First-principles data

r2SCAN run on (001) CoMnLaGe2 surface (space group I-4m2), a half layer of La termination above Ge finished: mean in-plane tensile surface stress = 0.9 N/m
r2SCAN+rVV10 run on (110) GaLa3O surface (space group Pm-3m), a half layer of La termination above LaGaO finished: mean in-plane tensile surface stress = 2.3 N/m
r2SCAN run on (001) V3Ti2C4 surface (space group C2/m), Ti termination above C finished: mean in-plane tensile surface stress = 1.9 N/m
r2SCAN run on Au3In2 (space group P-3m1), (10-10) surface, ending in half a plane of Au over AuIn finished: mean in-plane tensile surface stress = 1.1 N/m
r2SCAN run on (100) Ga3Ru surface (space group P42/mnm), a half layer of Ga termination above RuGa2 finished: mean in-plane tensile surface stress = 1.3 N/m
r2SCAN run on (10-10) Al3AgSc3Si2 surface (space group P-62m), Sc termination above Si finished: mean in-plane tensile surface stress = 1.4 N/m
r2SCAN run on (11-20) Sr3RuC3N3 surface (space group P63/m), N termination above Sr (out of SrC), N, C (out of SrC), Sr and C finished: mean in-plane tensile surface stress = 0.5 N/m
r2SCAN run on (111) monoclinic perovskite bismuth scandium oxide surface, a half layer of O termination above Bi finished: mean in-plane tensile surface stress = 0.7 N/m
r2SCAN run on (101) Ga5Co4Mn surface (space group P4/mmm), CoGa termination above CoGa and MnGa finished: mean in-plane tensile surface stress = 1.8 N/m
r2SCAN+rVV10 run on TlHgAsS3 (space group Cmce), (111) surface, ending in S over TlS finished: mean in-plane tensile surface stress = 0.1 N/m
r2SCAN run on Pt2CuAl (space group P4/mmm), (111) surface, ending in Pt2CuAl over Pt2CuAl finished: mean in-plane tensile surface stress = 3.2 N/m
r2SCAN+rVV10 run on (10-14) EuCsS2 surface (space group R-3m), S termination above CsEu finished: mean in-plane tensile surface stress = 0.5 N/m
r2SCAN run on BaAg (space group Pnma), (001) surface, ending in Ba over Ag finished: mean in-plane tensile surface stress = 0.2 N/m
r2SCAN run on TaNb4Se2S2 (space group C2/m), (100) surface, ending in S over Nb finished: mean in-plane tensile surface stress = -0.7 N/m
r2SCAN run on Mg3BN3 (space group P4/mmm), (100) surface, ending in half a plane of Mg2N over MgBN2 finished: mean in-plane tensile surface stress = -0.4 N/m
r2SCAN run on (010) zinc monoarsenide surface (space group Pbca), Zn termination above As finished: mean in-plane tensile surface stress = -0.5 N/m
r2SCAN run on K2Nb3O5Cl7 (space group C2/c), (100) surface, ending in K over 3 Cl finished: mean in-plane tensile surface stress = -0.1 N/m
r2SCAN run on (20-1) V5Te4 surface (space group C2/m), Te termination above V finished: mean in-plane tensile surface stress = 0.7 N/m
r2SCAN run on EuAuIn2 (space group Cmcm), (001) surface, ending in In over EuAu finished: mean in-plane tensile surface stress = 1.1 N/m
r2SCAN run on (112) Ga4NiCa surface (space group Cmcm), Ga termination above Ni finished: mean in-plane tensile surface stress = 0.8 N/m
r2SCAN+rVV10 run on (110) rock-salt tin monotelluride surface (space group Fm-3m), SnTe termination above SnTe finished: mean in-plane tensile surface stress = 0.5 N/m
r2SCAN run on CeRh2P2 (space group P4/nmm), (112) surface, ending in Rh over P finished: mean in-plane tensile surface stress = 2.2 N/m
r2SCAN run on (001) Ag2SmSi2 surface (space group I4/mmm), a half layer of Ag termination above Si finished: mean in-plane tensile surface stress = -0.1 N/m
r2SCAN run on YNiO3 (space group Pnma), (121) surface, ending in 4 O over O finished: mean in-plane tensile surface stress = 2.4 N/m
r2SCAN run on TiCuSi (space group Pnma), (001) surface, ending in Ti over Si finished: mean in-plane tensile surface stress = 3.4 N/m
r2SCAN run on Sc2Ti2N3 (space group C2/m), (31-1) surface, ending in Ti over Sc2N3 finished: mean in-plane tensile surface stress = 2.4 N/m
r2SCAN run on (011) IrBi3O7 surface (space group Cmcm), O termination above 2 O finished: mean in-plane tensile surface stress = -0.2 N/m
r2SCAN run on (110) Cu3Ni surface (space group Pm-3m), a half layer of NiCu termination above 2 Cu finished: mean in-plane tensile surface stress = 1.8 N/m
r2SCAN run on (001) Ni2CaGe2 surface (space group I4/mmm), a half layer of Ca termination above Ge finished: mean in-plane tensile surface stress = 0.1 N/m
r2SCAN run on Yb2O2Se (space group P-3m1), (10-10) surface, ending in half a plane of Se over YbO finished: mean in-plane tensile surface stress = 0.1 N/m
r2SCAN run on (01-12) GeVO2 surface (space group R-3m), O termination above GeV finished: mean in-plane tensile surface stress = -0.3 N/m
r2SCAN run on (010) Ti2ZrN surface (space group Cmmm), Ti termination above ZrN finished: mean in-plane tensile surface stress = 0.6 N/m